First-principles data

| formula | space group | theory | result |
|---|---|---|---|
| SrCu2Al2 | P4/nmm, tetragonal | r²SCAN | reflectance dip wavelength 520 nm; reflectivity at the dip 61 % |
| Ba(NH3)2Se2 | P-1, triclinic | r2SCAN+rVV10 shifted to the HSE06 gap | long-wavelength index of refraction 1.99; ε∞ 3.95; index of refraction at 589 nm 2.06; birefringence in the long-wavelength limit 0.211; optical anisotropy Δn (589 nm) 0.237; E_onset (direct absorption, α = 1/μm) 2.79 eV |
| Rb3(B12H12)Cl | R-3m, rhombohedral | GW (G0W0 from r2SCAN) | theoretical Eg 8.0 eV |
| VCr2B2 | P4/mbm, tetragonal | r²SCAN | real permittivity ε′ at 633 nm 4.7; optical dielectric constant (imaginary part, 633 nm) 27 |
| Ca4PdN | C2/c | r²SCAN | volume-specific absorption cross-section σ_abs/V of a small sphere in H₂O (400–700 nm) 33 μm²/μm³; volume-specific absorption cross-section σ_abs/V of a small sphere in H₂O (700–1350 nm) 13 μm²/μm³ |
| C14H13NO5 | P-1, triclinic | r2SCAN+rVV10 | per-atom electron population of the occupied N(2p) states 1.9; mean energy of the filled nitrogen 2p states measured from the valence band edge -7.73 eV |
| Hg2ZnTe3 | Cc | r2SCAN+rVV10 | electron effective mass for density of states calculations 0.024 m₀; CB effective density of states at 300 K 9.5e+16 cm^-3; splitting between the lowest and second-lowest conduction bands 0.87 eV; hole eff. mass 0.50 m₀; density-of-states mass md* for holes 0.98 m₀; Nv at 300 K 2.4e+19 cm^-3 |
| K2TiO2Se | C2/c, monoclinic | r²SCAN | per-atom electron population of the occupied K(3p) states 6.0; mean energy of the filled potassium 3p states measured from the valence band edge -13.15 eV; per-atom electron population of the occupied Ti(3d) states 2.2; mean energy of the filled titanium 3d states measured from the valence band edge -3.27 eV; per-atom electron population of the occupied O(2p) states 4.9; mean energy of the filled oxygen 2p states measured from the valence band edge -2.99 eV |